Computed values

cubic columbium (Im-3m, cubic), free-standing [100] nanowire (d = 0.65 nm), periodic cell containing 6 atoms | PBEsol + non-self-consistent spin-orbit coupling on rescaled r2SCAN geometries (remark: functionals differ widely on its moments; its moments gain little, and may vanish with more k-points) | electronic density of states at the Fermi energy, N(E$_F$): 0.727 states/(eV atom)
hexagonal SiC (4H, P6₃mc) with 3.0×10²¹ Sn atoms/cm³ occupying 6.25% of the C positions, charge-neutral periodic doping, hexagonal site bonded to 4 silicon atoms, cell fixed to the undoped r2SCAN lattice, dopant site symmetry 3m, no spin-orbit interaction | HSE06 on r2SCAN geometries (remark: not checked against measurements) | calculated undoped band-gap energy E$_{g0}$: 3.137 eV
wurtzite AlN co-doped with Ca (8.33% of cation sites) and Ti (8.33% of cation sites), (0001) film, in-plane biaxial strain +1%, a single quasi-random Al$_{40}$Ca$_4$Ti$_4$N$_{48}$ configuration | LDA (remark: not checked against measurements) | v$_L$ along c at constant D: 9.45 km s⁻¹
Q³ α-cristobalite SiO$_2$(101) surface (4.9 SiOH nm⁻²), band of the antisymmetric C-H stretch of CH3 bonded to Ga (4 modes per cell) at the reacting site after the step O-H* + GaMe3 → O-GaMe2* + CH4, simulation cell of 1.6 nm² | r2SCAN+rVV10 (remark: such values missed their lab check in r2SCAN+rVV10; the product may have lower forms) | lowest harmonic frequency in the band: 3107 cm⁻¹ | max. harmonic freq. in the band: 3130 cm⁻¹ | harmonic wavenumber for polarization perpendicular to the surface: 3118 cm⁻¹ | harmonic wavenumber for an electric field parallel to the surface: 3111 cm⁻¹
Ge-doped anatase TiO$_2$ (4 Ge replacing Ti per 8 f.u.), one special quasirandom structure, stress-free, space group P2221, ideal anatase axes ordered a ≤ b, monodomain, fixed strain, T = 0 K | LDA (remark: the same calculation in r2SCAN+rVV10 missed its lab check) | lowest eigenvalue of ε(0): 14.2 | middle eigenvalue of the static dielectric tensor: 20.8 | max. principal static k-value: 22.4
clean Si(001)-(2×1) under +3.0% biaxial strain, reaction PH3(g) → PH2* + H* (dissociative adsorption) at the two atoms of one dimer (bare Si and bare Si), surface supercell of 2.51 nm² | HSE06-D3(BJ)//r2SCAN+rVV10 (remark: r2SCAN+rVV10 missed its lab check on barriers) | forward reaction barrier from the adsorbed state: 0.71 eV | transition-state energy relative to the separated reactants: -0.68 eV | energy barrier of the reverse step: 1.79 eV
non-crystalline SiO$_2$ on the (010) plane of beta-phase Ga$_2$O$_3$, Ga atom (bonded to 4 O at 1.83 to 1.85 Å; 5.4 Å into the β-Ga2O3 from the interface) in a stack | r2SCAN ΔSCF on HSE06 geometries (remark: atoms' shifts narrowly missed their lab check; one small model of the interface) | Ga 2p core-level shift relative to the mean binding energy inside the β-Ga$_2$O$_3$: 0.03 eV
H$_2$Se on Ru(0001) with one hcp-hollow O per four surface Ru atoms in a (2×2) arrangement, molecularly adsorbed at 0.99 per nm² | rev-vdW-DF2 (remark: not checked against measurements; at best metastable, as a reacted form is lower in r2SCAN+rVV10) | E$_{slab}$+ads − E$_{slab}$ − E$_{ads}$,free: -1.32 eV
wurtzite gallium mononitride, $\mathrm{As_{i}}$ center | HSE06 (remark: a lower state may be missing; a further charge may be stable; this method missed its lab check) | most positive thermodynamically stable charge state: 3 e | lowest stable charge state q: -1 e
gas-phase dissociative ionization e⁻ + PhNHMe → Ph + NHMe⁺ (rearranged) + 2 e⁻, parent molecule: N-methylaniline | B2GP-PLYP-D3(BJ)//ωB97X-D3(BJ) (remark: this method's mean absolute error is over its lab check's limit) | 0 K thermochemical threshold energy: 10.22 eV
splitting of surface-bound MoO(NH$_3$) into surface-bound Mo(NH$_3$) and one oxygen adatom on the (001) face of beta-Mo$_2$N terminated by molybdenum and nitrogen | harmonic transition-state theory on optB88-vdW//rev-vdW-DF2 (remark: the same calculation in rev-vdW-DF2 missed its lab check on barriers) | 200 °C forward rate constant, log10(k/s⁻¹): 0.7 | 300 °C forward rate constant, log10(k/s⁻¹): 2.9 | 400 °C forward rate constant, log10(k/s⁻¹): 4.5 | log10 of the reverse rate constant in s⁻¹ at 300 °C, per site at unit coverages: 9.1
second intermediate in the aqueous cleavage of the Y-O bond of Y(OH)2(H2O)-OY(OH)2(H2O) (a cluster model of Y2O3) by H2O2 (keeping its O-O bond), 3 further explicit waters, etchant at 1 mol/L, a path on which the metal first binds the new group; at this point: with the bond whole and a new group other than water on the metal | B3LYP-D4/C-PCM | internuclear distance of the scissile Y–O bond to the leaving group: 2.252 Å
cubic boron monoarsenide, $\mathrm{Mo_{B}}$ center, charge state +1, 2 unpaired electrons | r²SCAN | isotropic on-site force constant of Mo: 20.6 eV/Å²
Ti(NH$_3$)Br$_4$*-to-Ti(HBr)(NH$_2$)Br$_3$* step over the N/Ti-terminated TiN(100) facet | harmonic transition-state theory on optB88-vdW//rev-vdW-DF2 (remark: the same calculation in rev-vdW-DF2 missed its lab check on barriers; further bonds break past the saddle) | 200 °C forward rate constant, log10(k/s⁻¹): -2.1 | 300 °C forward rate constant, log10(k/s⁻¹): 0.3 | 400 °C forward rate constant, log10(k/s⁻¹): 2.0
2×1 dimer-reconstructed (100) face of Si$_{0.5}$Ge$_{0.5}$, with one H bonded to each dimer atom, once it has adsorbed 0.8 × 10¹⁴ O cm⁻², removal of one surface atom as SiO(g), cell area 1.23 nm² | rev-vdW-DF2//r2SCAN+rVV10 (remark: not checked against measurements; a rebuilt layer, which a real surface needn't reach; an upper bound; one random arrangement of the alloy) | lowest-energy removal cost among the sites examined, any ligands taken off the surface: 4.07 eV
Cu$_2$O(100) with 5.6×10¹⁴ cm⁻² bridging OH (copper native oxide model), MoCl5 adsorbed on a full inhibitor layer of ethanol (bound by EtOH + OH* → C2H5O* + H2O; 5.6 per nm²), less one molecule per cell,, supercell area of 1.43 nm² | transition-state theory on rev-vdW-DF2//r2SCAN+rVV10 (remark: not checked against measurements; with estimated vibrations) | Arrhenius activation energy E$_a$,des for desorption of the intact molecule, T = 400 °C: 1.05 eV | common logarithm of k$_{des}$ in s⁻¹ for the molecularly adsorbed species leaving intact at 250 °C: 7.3 | common logarithm of k$_{des}$ in s⁻¹ for the molecularly adsorbed species leaving intact at 400 °C: 9.6 | common logarithm of k$_{des}$ in s⁻¹ for the molecularly adsorbed species leaving intact at 550 °C: 11.0